First-principles data

BaZnO₂ (barium zincate) (Cmcm), neutral Li interstitial, 32 atoms/cell by DFT-r2SCAN -> largest shift of a host atom 0.442 Å
intermetallic NbCuSn(010) surface (Pnma), 5.8 Å slab by HSEsol+SOC -> calculated band gap 0.00 eV
BaRh2In (R-3m) by BEEF-vdW (remark: doubtful: it includes the strain energy of another functional's geometry) -> formation energy -0.33 eV/atom
intermetallic NbMo₃(0001) surface (R-3m), 5.5 Å slab by optB88-vdW -> work function 4.15 eV
TlCu2InCl6 (R-3), neutral He interstitial, 40-atom cell by DFT-PBEsol -> largest shift of a host atom 0.432 Å
intermetallic Au₅CuSn₆(10-10) surface (P-31m), 19.3 Å slab by DFT-PBEsol -> surface energy 0.77 J/m2
tantalum tungsten aluminum carbide (Ta₅WAl₂C₄) (P-3m1), neutral Ta self-interstitial, supercell size: 48 atoms, reference: pure elements by DFT-PBEsol (remark: doubtful: the cells may differ in a second way, such as a distortion that only some of them made, so their differences needn't come from the stated change) -> formation energy 2.76 eV
vanadium tungsten silicide (V₂WSi₆) (C222), (001) surface, 19.1 Å slab by DFT-r2SCAN -> density of states within about 0.2 eV of the Fermi level 0.609 states/eV per atom
barium scandium ruthenium oxide (Ba₂ScRuO₆) (Fm-3m), substitutional Rb on the Ba site, 1-in-6 replacement by DFT-r2SCAN (remark: not the ground state; doubtful: it includes the strain energy of another functional's geometry) -> substitution energy 4.41 eV
Heusler MnPd₂Sn(110) surface, 6.7 Å slab by DFT-PBEsol -> work function 4.60 eV
Pd₂Ni₃GeSi₃(010) surface (Amm2), 21.5 Å slab by vdW-DF3-opt2 -> density of states within about 0.2 eV of the Fermi level 0.434 states/eV per atom
intermetallic AgAuAl (Fmm2) by DFT-r2SCAN -> volume 16.5 Å³/atom
In2Cu2BiSb (P-4m2) by DFT-r2SCAN -> volume 22.9 Å³/atom
mercury zinc sulfide (HgZn₅S₆) (P3m1), substitutional Bi on the S site (site 5 of 6), 1-in-24 replacement by r2SCAN+D3(BJ)-ATM -> substitution energy 3.83 eV
intermetallic YScPt₂Ag₂ (Pm) by PET-MAD-S 1.6 (machine-learned potential) -> volume 19.2 Å³/atom
intermetallic La₂Ir₃AgGa₄ (P-4m2), neutral Ga vacancy (site 2 of 3), supercell size: 30 atoms, reference: pure elements by r2SCAN+rVV10 -> formation energy 2.20 eV
rubidium niobium sulfide (RbNbS₃) (Cmc2₁), (110) surface, 12.2 Å slab by DFT-PBEsol -> mean distance to the nearest neighbour 2.514 Å, distance between the film's outermost nuclei 9.836 Å, shortest distance between two atoms 2.257 Å
ilmenite-type ZnGeO3 (R-3) by HSEsol -> mean electron effective mass 0.26 m_e
intermetallic PtNi₂ (I4₁/amd) by DFT-HSE06 -> calculated band gap 0.00 eV
Fr3KCl4 (Cmmm) by DFT-PBEsol -> bulk modulus 15 GPa
zirconium titanium nitride (Zr₂TiN) (Immm), (100) surface, 9.9 Å slab by DFT-PBEsol -> density of states within about 0.2 eV of the Fermi level 0.921 states/eV per atom
Rb₂ZrCl₂I₄(001) surface (C2/m), 19.2 Å slab by r2SCAN+rVV10 -> ionization energy 5.77 eV
indium aluminum arsenide (InAl₂As₃) (Pmn2₁), (100) surface, 4.1 Å slab by DFT-PBEsol -> surface energy 0.59 J/m2
calcium cobalt nickel germanide (CaCoNiGe₂) (I-4m2), (100) surface, 7.9 Å slab by DFT-HSE06 (remark: doubtful: it includes the strain energy of another functional's geometry) -> surface energy 1.28 J/m2
In₂Al₂NAs₃ (Amm2), neutral In vacancy (next to 2 As and 2 N), 32 atoms/cell by DFT-PBEsol -> density of states within about 0.4 eV of the Fermi level 0.335 states/eV per atom
intermetallic BaPt₃Cu₂ (P6/mmm), neutral Cu on the Pt site, supercell size: 36 atoms, reference: pure elements by DFT-HSE06 (remark: doubtful: it includes the strain energy of another functional's geometry) -> formation energy 0.68 eV
Pb₄SeTe₃ (Pm), substitutional Sn on the Pb site (site 3 of 4), 1-in-16 replacement by r2SCAN0 -> calculated widest gap near the Fermi level 1.215 eV, calculated gap between filled and empty levels 1.215 eV
zirconium copper telluride (Zr₆CuTe₂) (P-62m) by DFT-r2SCAN -> density of states within about 0.2 eV of the Fermi level 0.503 states/eV per atom
intermetallic In₇Al (Fm-3m), substitutional Tl on the In site (next to 12 In), 1-in-28 replacement by HSE12s (remark: doubtful) -> density of states within about 0.4 eV of the Fermi level 0.537 states/eV per atom
titanium palladium aluminum antimonide (Ti₂Pd₂AlSb) (I-42d), substitutional Au on the Pd site, 1-in-8 replacement by DFT-r2SCAN -> lattice constant a 6.093 Å, lattice constant c 12.20 Å, mean distance from the doped site to its 8 nearest neighbours 2.686 Å, change in volume per atom 0.900 %
intermetallic HfZrV₄ (F-43m), substitutional W on the Hf site, 1-in-4 replacement by rev-vdW-DF2 -> density of states within about 0.4 eV of the Fermi level 1.681 states/eV per atom
intermetallic Ru₄FeAl₃ (P4/mmm), substitutional Co on the Fe site, 1-in-4 replacement by optB88-vdW -> density of states within about 0.4 eV of the Fermi level 0.714 states/eV per atom, spin polarisation near the Fermi level 6.81 %, net spin moment of the cell 1.952 μB, largest spin moment on one atom 2.284 μB